Task: estimate the r²SCAN+U result for V(CO3)2(10-4) in No. 14 (O termination above O and O).
Answer: occupied surface-state energy referenced to the valence band top 0.40 eV and direction-averaged surface stress (tensile positive) -0.5 N/m

Task: estimate the r²SCAN with HSE06 band edges result for the point defect Sn_{Mg} in chalcopyrite MgSnP2 (in the growth that favours it most).
Answer: E_f(q = +2, E_F = E_VBM) -1.38 eV, E_f(q = 0, E_F = E_VBM) 1.67 eV, E_f(q = -1, E_F = E_VBM) 4.01 eV, E_f(q = -2, E_F = E_VBM) 5.98 eV and E_f(q = -3, E_F = E_VBM) 8.70 eV

Q: What does r²SCAN+rVV10 with HSE06 band edges give for the point defect N_{Se} in AgCdInSe3 in No. 8 (site 2a at 0.17 0 0.9, in the growth that favours it most)?
A: The E_f(q = 0, E_F = E_VBM) is 3.62 eV and the E_f(q = -1, E_F = E_VBM) is 3.66 eV.

Q: What does r²SCAN+rVV10 with HSE06 band edges give for the point defect N_{Se} in GeSiSe3 in No. 12 (site 4i at 0.15 0 0.59)?
A: The (0/-1) acceptor level above the valence band is 0.11 eV and the (0/-1) acceptor level below the conduction band is 1.43 eV.